According to DD-r2SCANH, tetragonal MgSe2Zn [P-4m2, tetragonal] has a calculated min. direct gap of 3.427 eV.